LDA on r²SCAN+rVV10 geometries run on Sc substituting for Ti at the 180° domain wall on (100) in tetragonal PbTiO3, epitaxially strained to SrTiO3 (a and b fixed), charge state q = -1, defect at fractional coordinates (0.5, 0.5, 0.5) of the non-polar parent cell, one defect per 65 Å² of wall, planar wall motion (remark: not checked against measurements; uncorrected for its images' field, which can attract the wall; may not be converged with the cell's length) finished: barrier for the wall to step through the defect (easier direction) = 0.234 eV, barrier for the wall to step through the defect (harder direction) = 0.235 eV, highest overall climb for the wall to pass the defect (easier direction) = 0.470 eV, highest overall climb for the wall to pass the defect (harder direction) = 0.471 eV
r²SCAN run on Al3Sc [Pm-3m], Al vacancy (remark: not checked against measurements) finished: migration volume = 3.5 Å³, Vineyard attempt frequency = 6.3 THz, magnitude of the saddle's imaginary frequency = 4.2 THz
r²SCAN+rVV10 run on F-containing a-HfO2 with 5.0 HF/nm² adsorbed (rearranged structure), removal of one surface atom as H2O(g), lateral cell area of 1.20 nm² (remark: not checked against measurements; a rebuilt layer, which a real surface needn't reach; an upper bound; one patch of a glass that a learned potential made) finished: removal energy (at the easiest site found, with any ligands taken from the surface) = 1.06 eV
PBE0-D3(BJ) run on gas-phase reaction W(NEt2)5 → W(NEt2)4 + NEt2 (remark: not checked against measurements) finished: bond dissociation enthalpy at 298 K = 155.6 kJ/mol, reaction entropy at 298 K and 1 bar = 250 J/(mol K)
PBEsol ΔSCF on r²SCAN+rVV10 geometries run on hydroxyl-terminated α-Al2O3(0001) at a bridging OH coverage of 15.3 nm⁻², Zn atom (bonded to 2 C, and to O of the surface) of intact adsorbed ZnMe2, coverage = 0.73/nm2 (remark: not checked against measurements) finished: core-level Zn 2p3/2 binding-energy shift (relative to Zn bonded to 2 C in gaseous ZnMe2) = -2.48 eV
RPBE//r²SCAN+rVV10 run on Cl/Ge(100), coverage 1.6 Cl nm⁻², adsorbed on the clean p(2×2) buckled-dimer reconstruction, removal of one surface atom as GeCl2(g), lateral cell area of 1.28 nm² (remark: not checked against measurements; an upper bound) finished: removal energy (at the easiest site found, with any ligands taken from the surface) = 2.21 eV
transition-state theory on r²SCAN+rVV10 run on a-Si3N4 slab terminated by NH2 (4.3 nm⁻²) and NH (4.3 nm⁻²), reaction N-H* + PH2(tBu) → N-PH(tBu)* + H2 (PH2(tBu) = (tert-butyl)phosphine), 10 Pa gas pressure, 1.16 nm² cell (remark: this method missed its lab check on sticking probabilities; its edge-sharing tetrahedra may be unusually reactive; one patch of a glass that a learned potential made; the slab has a lower form; with estimated vibrations) finished: Arrhenius activation energy of the reaction from the adsorbed state (250 °C) = 2.23 eV, log10 of the prefactor of the reaction from the adsorbed state in s⁻¹ (250 °C) = 10.8, log10 of the rate constant of the reaction from the adsorbed state in s⁻¹ (250 °C) = -10.7, log10 of the reverse rate constant in s⁻¹ (250 °C) = -5.5, log10 of the reaction probability per collision (250 °C) = -22.8
ωB97M-V//ωB97X-D3(BJ) run on F⁺ elimination from SiFClBrI⁺ in vacuum to yield SiClBrI (remark: not checked against measurements) finished: dissociation energy at 0 K = 13.90 eV